{"formula": "non-polar orthorhombic (Pbcn) HfO2 with Te on 12.5% of the cation sites", "case": "stress-free, one quasi-random Hf28Te4O64 cell", "xc": "r2SCAN", "remark": "not checked against measurements", "shortest edge of the pseudocubic cell [Å]": 4.980, "middle edge of the pseudocubic cell [Å]": 5.236, "longest edge of the pseudocubic cell [Å]": 5.677}